Simulation summary

Task: estimate the DFT (r2SCAN) result for Sc8As3PSe4 (R-3m, no. 166).
Answer: volume-specific absorption cross-section σ_abs/V of a small sphere in H₂O (400–700 nm) 12 μm²/μm³ and volume-specific absorption cross-section σ_abs/V of a small sphere in H₂O (700–1350 nm) 16 μm²/μm³

Task: estimate the DFT (r2SCAN) result for LaMg4Pd2 (P42/mnm, no. 136).
Answer: volume-specific absorption cross-section σ_abs/V of a small sphere in H₂O (400–700 nm) 24 μm²/μm³ and volume-specific absorption cross-section σ_abs/V of a small sphere in H₂O (700–1350 nm) 4.4 μm²/μm³

Task: estimate the DFT (r2SCAN) result for ErCo3Si2 (Imma, no. 74).
Answer: volume-specific absorption cross-section σ_abs/V of a small sphere in H₂O (400–700 nm) 16 μm²/μm³ and volume-specific absorption cross-section σ_abs/V of a small sphere in H₂O (700–1350 nm) 5.3 μm²/μm³

Q: What does DFT (r2SCAN) give for Zr5Ga3O (P63/mcm, no. 193)?
A: The volume-specific absorption cross-section σ_abs/V of a small sphere in H₂O (400–700 nm) is 14 μm²/μm³ and the volume-specific absorption cross-section σ_abs/V of a small sphere in H₂O (700–1350 nm) is 5.3 μm²/μm³.